{"compound": "tetragonal RuNbO₄", "space_group": "I4₁md", "system": "face: (1 0 0)", "method": "the study of a magnetic slab (r2SCAN)", "rise of the most magnetic element's moment at the face [μB]": 0.03}